Calculations on Mn2 Pu1 S4 (space group Cmcm, No. 63) with r²SCAN yield a magnetization of 1.20 T and a spin polarization at the Fermi level of 100 %. Calculations on FeCo2Zn (space group P4/mmm) with r²SCAN yield a magnetization of 1.55 T and a spin polarization at the Fermi level of -35 %. Calculations on Fe3Ge2O8 (space group P21/c) with r2SCAN+U yield a magnetization of 0.32 T. With r2SCAN+U, we obtain for Fe3 Nb1 O24 P6 (space group R3, No. 146) a magnetization of 0.23 T and a spin polarization at the Fermi level of -100 %.